Computed values

1. amorphous HfO2 with 6.7 OH per nm², reaction O-H* + HfCpCl3 → O-HfCl3* + CpH (HfCpCl3 = trichloro(cyclopentadienyl)hafnium) at a full inhibitor layer of acetic acid (bound by AcOH + OH* → C2H3O2* + H2O; 6.7 per nm²), less one molecule per cell,, 1.19 nm² cell: optB88-vdW//r2SCAN+rVV10 (remark: not checked against measurements; a surface atom is drawn up, over an unknown barrier; one patch of a glass that a learned potential made) reaction energy with the products still adsorbed, referenced to the separated reactants -0.82 eV, ΔE_rxn (separated reactants → separated products) -0.32 eV